Simulation summary

## an interstitial H2 molecule in amorphous In-Zn oxide (In:Zn = 5:1), Fermi level at the conduction band minimum, against H2 gas
HSE06 (relaxed in HSE06) results
remark: a learned potential made the glass; not checked against measurements
formation energy SD across sites bordering voids (H₂ undissociated, charge state 0): 0.13 eV

## molecular H₂ trapped interstitially in an amorphous In/Ga/Zn oxide, In:Ga:Zn = 4:2:3, EC − EF = 0 eV, reference: H₂(g)
HSE06 results
remark: a learned potential made the glass; not checked against measurements
formation energy SD across sites bordering voids (H₂ undissociated, charge state 0): 0.08 eV

## interstitial molecular O₂ in amorphous InGaZnO₄, EC − EF = 0 eV, reference: O₂(g)
HSE06 (relaxed in HSE06) results
remark: a learned potential made the glass; not checked against measurements, and a related check on crystals missed; without dispersion
standard deviation of the formation energy across sites adjacent to voids in charge state 0: 0.45 eV
standard deviation of the formation energy across sites adjacent to voids in charge state -1: 0.30 eV
standard deviation of the formation energy across sites adjacent to voids in charge state -2: 0.34 eV

## molecular O₂ trapped interstitially in an amorphous In/Ga/Zn oxide, In:Ga:Zn = 5:1:3, EC − EF = 0 eV, reference: O₂(g)
DD-PBE0 results
remark: a learned potential made the glass; not checked against measurements, and a related check on crystals missed; without dispersion
standard deviation of the formation energy across sites adjacent to voids in charge state 0: 0.53 eV
standard deviation of the formation energy across sites adjacent to voids in charge state -1: 0.29 eV
standard deviation of the formation energy across sites adjacent to voids in charge state -2: 0.24 eV

## one extra H2O molecule (intact or dissociated into two OH groups) in amorphous In-Ga-Zn-O (In:Ga:Zn = 2:1:2), Fermi level at the conduction band minimum, against water vapour
HSE06 results
remark: a learned potential made the glass; not checked against measurements, and a related check on crystals missed; without dispersion
standard deviation over sites beside voids of the formation energy (charge 0, as two hydroxyls): 0.36 eV
standard deviation over sites beside voids of the formation energy (charge 0, as a whole molecule): 0.25 eV